Calculated properties

Q: What does r2SCAN+rVV10 give for sphalerite-type AlN with Er occupying 25% of the cation sublattice (stress-free, one quasi-random Al36Er12N48 cell)?
A: The volume per cation site is 23.83 Å³.

Task: estimate the r2SCAN+rVV10 result for zinc- and hafnium-codoped wurtzite AlN, with 8.33% and 8.33% of cation sites occupied, respectively ((0001) film at 0% biaxial strain, one quasi-random Al40Zn4Hf4N48 cell).
Answer: volume per cation site 21.67 Å³, c/a ratio 1.584, mean internal parameter u 0.3852 and mean in-plane stress (positive if tensile) 0.0 GPa

Task: estimate the r2SCAN+rVV10 result for sphalerite-type AlN with Sb occupying 16.7% of the cation sublattice (stress-free, one quasi-random Al40Sb8N48 cell).
Answer: volume per cation site 22.66 Å³

Q: What does r2SCAN+rVV10 give for Pca2₁ HfO<sub>2</sub> with 12.5% Ta on cation sites and 6.25% N on anion sites (stress-free, one quasi-random Hf28Ta4O60N4 cell, uniform polarization reversal with oxygen crossing the cation planes, through Pbcm)?
A: The volume per cation site (at the transition state) is 32.33 Å³ and the computed band gap (at the transition state) is 3.52 eV.

Q: What does r2SCAN+rVV10 give for Pca2_1 Hf<sub>0.5</sub>Zr<sub>0.5</sub>O<sub>2</sub>:(Gd,Ga) with 3.12% Gd and 3.12% Ga on the cation sublattice and 1.56% charge-compensating V_O on the O sublattice (stress-free, one quasi-random Hf15Zr15GdGaO63 cell)?
A: The volume per cation site is 33.64 Å³ and the mean polar displacement of the anions from their fluorite sites is 0.262 Å.

Q: What does r2SCAN+rVV10 give for layered hexagonal (held flat) GaN with Y on 16.7% of the cation sites (clamped to the wurtzite phase's (0001) plane at +2% biaxial strain, one quasi-random Ga40Y8N48 cell)?
A: The volume per cation site is 23.87 Å³, the c/a ratio is 1.466 and the mean in-plane stress (positive if tensile) is -7.4 GPa.

Task: estimate the r2SCAN+rVV10 result for rock salt ZnO with Sr on 8.33% of the cation sites (stress-free, one quasi-random Zn44Sr4O48 cell).
Answer: volume per cation site 20.60 Å³

Task: estimate the r2SCAN+rVV10 result for P42/nmc tetragonal Hf<sub>0.5</sub>Zr<sub>0.5</sub>O<sub>2</sub> containing 12.5% titanium on the metal sites (clamped to the polar phase's (001) plane at 0% biaxial strain, in its own lowest orientation, one quasi-random Hf14Zr14Ti4O64 cell) (remark: the tetragonal cell is distorted, and is tetragonal only on average).
Answer: volume per cation site 33.08 Å³ and mean in-plane stress (positive if tensile) -2.6 GPa